rhombohedral Y2NS (R-3m, No. 166), (10-14) slab, Y termination above NS / r2SCAN / surface energy γ: 0.9 J/m²
α-rhombohedral boron, (0001) slab, B termination above B and B, from the bulk band edges / HSE06 / CBM depth below vacuum: 4.0 eV
δ′-strontium metasilicate, native O interstitial / DD-RSH-CAM (remark: further charges may be stable) / charge-state transition level (0/-1) referenced to the VBM: 4.47 eV / charge-state transition level (0/-1) under the CBM: 4.29 eV / charge-state transition level (-1/-2) referenced to the VBM: 4.86 eV / charge-state transition level (-1/-2) under the CBM: 3.90 eV
rutile GeO2 (P42/mnm), Sb on Ge's site next to a vacancy of Ge / HSE06 (remark: the host may rearrange around Sb_Ge–v_Ge(0)) / metastable charge-state transition level (0/-1) referenced to the VBM: 1.58 eV / metastable charge-state transition level (0/-1) under the CBM: 2.16 eV
AgMg2AlSe4 (I-42m), Ag migration by the vacancy mechanism, charge: 1, path: the easiest / r²SCAN+rVV10 on a learned potential's paths / activation barrier for hopping: 1.19 eV
orthorhombic La2(SeO3)3 (lanthanum selenite) (Pnma, No. 62), La monovacancy, at the allowed chemical potentials that minimize its formation energy / r²SCAN with HSE06 band edges (remark: further charges may be stable) / defect formation energy ΔHD,q (q = -1, EF = EV): 5.01 eV / defect formation energy ΔHD,q (q = -3, EF = EV): 8.88 eV
Dy2NiSn6 (Cmmm), (001) surface, ending in Dy2Sn2 over NiSn4 / r2SCAN / work function φ: 3.6 eV
scandium aluminate perovskite, Si replacing Al / DD-RSH-CAM (remark: further charges may be stable) / charge-state transition level (+1/0) referenced to the VBM: 7.34 eV / charge-state transition level (+1/0) under the CBM: 0.90 eV / charge-state transition level (0/-1) referenced to the VBM: 8.06 eV / charge-state transition level (0/-1) under the CBM: 0.18 eV
cubic BiRhS (P2_13, No. 198), (100) slab, BiS termination above Rh / r2SCAN / surface energy γ: 0.9 J/m²
orthorhombic SrLaAgSe2S (Cmcm, No. 63), electron trapped by its own lattice distortion / r²SCAN+rVV10 (remark: no self-trapped carrier was found) / self-trapping energy EST: 0.00 eV
cubic GdIn3 (Pm-3m, No. 221), (110) slab, GdIn termination above 2 In / r2SCAN / work function φ: 3.3 eV
orthorhombic ZrSnS3 (Pnma, No. 62), native Zr interstitial / HSE06 (remark: further charges may be stable) / charge-state transition level (+4/+3) referenced to the VBM: 0.69 eV / charge-state transition level (+4/+3) under the CBM: 0.84 eV / charge-state transition level (+3/+2) referenced to the VBM: 0.95 eV / charge-state transition level (+3/+2) under the CBM: 0.58 eV / charge-state transition level (+2/+1) referenced to the VBM: 1.39 eV / charge-state transition level (+2/+1) under the CBM: 0.13 eV
monoclinic hafnia, Si replacing Hf neighboring Ta replacing Hf / PBE0 (remark: some electrons of Si_Hf–Ta_Hf(-2) may be the host's own; some electrons of Si_Hf(-2) may be the host's own) / binding energy of the complex ((Si_Hf–Ta_Hf)^-2 from Si_Hf^-2 + Ta_Hf^0, > 0 is attractive): 0.11 eV
Mg3Al2Si3O12 garnet, Mg antisite on the Al site, at the allowed chemical potentials that minimize its formation energy / r²SCAN with HSE06 band edges (remark: further charges may be stable) / midgap formation energy: 0.12 eV
c-silicon, Bi on a lattice site / HSE06 / total spin moment for q = +1: 0 μ_B / total spin moment for q = 0: 1 μ_B
ullmannite-type IrSbSe (P213), Br on Se's site / HSE06 (remark: further charges may be stable) / charge-state transition level (+1/0) referenced to the VBM: 1.87 eV / charge-state transition level (+1/0) under the CBM: 0.04 eV
orthorhombic La2RhAu (Amm2, No. 38), (001) slab, La termination above Rh / r2SCAN / work function φ: 2.5 eV
tetragonal HgCdTe2 (P-4m2, No. 115), (001) slab, half a plane of Hg termination above Te / r²SCAN+rVV10 / surface energy γ: 0.2 J/m²
ScPSe2S2 (P-1), (011) surface, ending in Se over S, P and Sc, from the bulk band edges / r²SCAN+rVV10 / ionisation energy: 6.6 eV
orthorhombic Rb3AuGe4 (Pmmn, No. 59), Al replacing Ge, site 4e, (x, y, z) = (0.25, 0.64, 0.17), μ limit with the lowest defect E_form / r²SCAN with HSE06 band edges / defect formation energy ΔHD,q (q = -1, EF = EV): 1.72 eV
tetragonal YMn2Ge2 (I4/mmm, No. 139), (001) slab, half a plane of Y termination above Ge and 2 Mn / r2SCAN / outward relaxation of surface Y atoms relative to the slab center: -0.41 angstrom
FeSi-type PdAl, Al–Pd antisite pair, charge: 0 / r2SCAN / energy cost of swapping two nearby atoms: 2.54 eV
Ca2TaN3 (Cmc21), (110) surface, ending in N over CaTaN, from the bulk band edges / r2SCAN / ionisation energy: 4.1 eV
beta-Ga2O3 (C2/m), interstitial Cu / r²SCAN with HSE06 band edges / zero-phonon line for electron capture in charge state +2: 2.90 eV / relaxation energy E_rel (electron capture, initial charge +2): 1.08 eV / mean phonon energy of the q → q − 1 electron-capture transition with q = +2: 57 meV / lower bound on the electron–phonon coupling strength (Huang–Rhys S) for electron capture at defect charge +2: 18.8 / classical NMP barrier (e⁻ capture, initial charge state +2): 0.76 eV / vertical emission energy for radiative electron capture by the +2 state: 1.82 eV
tetragonal Sr3In2O6 (I4/mmm, No. 139), (103) slab, Sr termination above 2 O / r2SCAN / outward relaxation of surface Sr atoms relative to the slab center: -0.25 angstrom
monoclinic Sb2Se3 (antimony triselenide) (C2/m, No. 12), (201) slab, Se termination above Se, Sb, Sb and Se, from the bulk band edges / r²SCAN+rVV10 / CBM depth below vacuum: 4.8 eV; vs experiment: Sb2Se3 (Pnma): electron affinity = 4.15 eV
perovskite YRuO3, neutral Y monovacancy, yttrium chemical potential at its upper limit / r2SCAN / formation energy E_f: 7.8 eV
orthorhombic Gd3NbO7 (Cmcm, No. 63), (110) slab, half a plane of O termination above 3 O, from the bulk band edges / r2SCAN / ionisation energy: 6.8 eV
tetragonal stannous oxide, migration of the Co interstitial, +1 charge state, unpaired electrons: 2 / HSE06 / (0 0 1) in-plane migration barrier: 0.50 eV
orthorhombic Y3RhSi2 (Pnma, No. 62), (100) slab, Si termination above Y / r2SCAN / work function φ: 3.4 eV
monoclinic CaP2O6 (calcium metaphosphate) (Cc, No. 9), S replacing O, Wyckoff site 4a, x = 0.32, y = 0.4, z = 0.37 / HSE06 / charge-state transition level (+2/0) referenced to the VBM: 1.47 eV / charge-state transition level (+2/0) under the CBM: 6.23 eV
wurtz-stannite Ag2CdGeS4 / r2SCAN / energy above the ground-state hull: 0.0 meV per atom / cohesion energy: 3.26 eV/atom / calculated density: 4.78 g/cm^3; vs experiment: density = 4.8334 g/cm³ (orthorhombic, Pmn2_1, X-ray density)